Computed values

Cd1 Mg3 O4 (space group #156) by PBEsol → bulk modulus 115 GPa